Simulation summary

pyrite-type magnesium ditelluride, Mg 2p3/2 XPS peak by hybrid DFT (HSE06) -> core-level-to-VBM binding energy difference 49.85 eV
orthorhombic-I hafnium(IV) oxide (space group Pbca), Hf 4f XPS peak, reference: hafnium, in space group 194 by DFT (r2SCAN) -> core-level-to-VBM binding energy difference 14.24 eV, core-level shift (CLS) 0.04 eV, core-level shift excluding final-state screening -1.86 eV, final-state screening contribution to the chemical shift 1.91 eV
vanadium(IV) oxide (VO2) (space group Pmma), V 2p3/2 XPS peak by r²SCAN+U -> core-level-to-VBM binding energy difference 515.71 eV
rhombohedral indium(II) selenide, Se 3d5/2 XPS peak by hybrid DFT (HSE06) -> core-level-to-VBM binding energy difference 53.06 eV
chalcopyrite AISe (space group I-42d), In 3d XPS peak, reference: indium, in space group 139 by DFT (r2SCAN) -> core-level-to-VBM binding energy difference 444.36 eV, core-level shift (CLS) 0.46 eV, core-level shift excluding final-state screening -0.27 eV, final-state screening contribution to the chemical shift 0.73 eV
zinc blende gallium mononitride, Ga 2p XPS peak, reference: gallium, in space group 64 by DFT (r2SCAN) -> core-level-to-VBM binding energy difference 1115.63 eV, core-level shift (CLS) -0.77 eV, core-level shift excluding final-state screening -2.25 eV, final-state screening contribution to the chemical shift 1.48 eV
vanadium(IV) fluoride (VF4) (space group P2_1/c), F 1s XPS peak by r²SCAN+U -> core-level-to-VBM binding energy difference 682.81 eV
Al3 As4 Ga1 (space group P-43m), Ga 2p XPS peak, reference: gallium, in space group 64 by DFT (r2SCAN) -> core-level-to-VBM binding energy difference 1116.42 eV, core-level shift (CLS) 0.02 eV, core-level shift excluding final-state screening -0.64 eV, final-state screening contribution to the chemical shift 0.65 eV
gadolinium molybdate (Gd2Mo3O12) (space group P-42_1m), Mo 3d XPS peak, reference: molybdenum, in space group 229 by DFT (r2SCAN) -> core-level-to-VBM binding energy difference 229.53 eV, core-level shift (CLS) 1.63 eV, core-level shift excluding final-state screening -0.51 eV, final-state screening contribution to the chemical shift 2.14 eV
Ba1 S2 Se1 (space group P-42_1m), S 2p XPS peak, reference: 2H-TaS2, in space group 194 by DFT (r2SCAN) -> core-level-to-VBM binding energy difference 161.08 eV, core-level shift (CLS) 0.27 eV, core-level shift excluding final-state screening -0.22 eV, final-state screening contribution to the chemical shift 0.49 eV
Bi2 Fe4 O9 (space group Pbam), O 1s XPS peak by r²SCAN+U -> core-level-to-VBM binding energy difference 528.16 eV
perovskite barium metastannate, O 1s XPS peak, reference: IrO2, in space group 136 by DFT (r2SCAN) -> core-level-to-VBM binding energy difference 527.91 eV, core-level shift (CLS) -2.09 eV, core-level shift excluding final-state screening -3.63 eV, final-state screening contribution to the chemical shift 1.54 eV
chalcopyrite magnesium germanium diarsenide, As 3d XPS peak, reference: arsenic, in space group 166 by DFT (r2SCAN) -> core-level-to-VBM binding energy difference 40.16 eV, core-level shift (CLS) -1.54 eV, core-level shift excluding final-state screening -1.87 eV, final-state screening contribution to the chemical shift 0.33 eV
Cd7 Te8 Zn1 (space group F-43m), Zn 2p3/2 XPS peak by hybrid DFT (HSE06) -> core-level-to-VBM binding energy difference 1018.67 eV
zirconium(IV) oxide (ZrO2) (space group Pca2_1), O 1s XPS peak, reference: IrO2, in space group 136 by DFT (r2SCAN) -> core-level-to-VBM binding energy difference 527.86 eV, core-level shift (CLS) -2.14 eV, core-level shift excluding final-state screening -3.60 eV, final-state screening contribution to the chemical shift 1.46 eV
orthorhombic SrSnO3 (space group Pnma), Sn 3d5/2 core level by hybrid DFT (HSE06) -> core-level-to-VBM binding energy difference 480.81 eV
orthorhombic magnesium germanium nitride (space group Pna2_1), Ge 3d XPS peak, reference: germanium, in space group 227 by DFT (r2SCAN) -> core-level-to-VBM binding energy difference 28.44 eV, core-level shift (CLS) -0.92 eV, core-level shift excluding final-state screening -1.69 eV, final-state screening contribution to the chemical shift 0.77 eV
luzonite-type Ga3AlAs4, Al 2p XPS peak, reference: aluminium, in space group 225 by DFT (r2SCAN) -> core-level-to-VBM binding energy difference 72.81 eV, core-level shift (CLS) 0.11 eV, core-level shift excluding final-state screening -0.46 eV, final-state screening contribution to the chemical shift 0.57 eV
Au3 Bi4 La3 (space group I-43d), Bi 4f XPS peak, reference: bismuth, in space group 166 by DFT (r2SCAN) -> core-level-to-VBM binding energy difference 156.28 eV, core-level shift (CLS) -0.72 eV, core-level shift excluding final-state screening -0.65 eV, final-state screening contribution to the chemical shift -0.07 eV
As1 Ca4 N1 Te1 (space group Cmcm), N 1s XPS peak by hybrid DFT (HSE06) -> core-level-to-VBM binding energy difference 393.80 eV
zinc orthosilicate-II, O 1s XPS peak, reference: IrO2, in space group 136 by DFT (r2SCAN) -> core-level-to-VBM binding energy difference 529.04 eV, core-level shift (CLS) -0.96 eV, core-level shift excluding final-state screening -3.31 eV, final-state screening contribution to the chemical shift 2.35 eV
stannite copper manganese tin sulfide (space group I-42m), Sn 3d5/2 XPS peak by hybrid DFT (HSE06) -> core-level-to-VBM binding energy difference 483.27 eV
chalcopyrite-type zinc germanium diphosphide, Zn 2p XPS peak, reference: zinc, in space group 194 by DFT (r2SCAN) -> core-level-to-VBM binding energy difference 1021.35 eV, core-level shift (CLS) -0.45 eV, core-level shift excluding final-state screening -0.96 eV, final-state screening contribution to the chemical shift 0.51 eV
O8 Sn3 Ti1 (space group Immm), Sn 3d5/2 XPS peak by hybrid DFT (HSE06) -> core-level-to-VBM binding energy difference 481.09 eV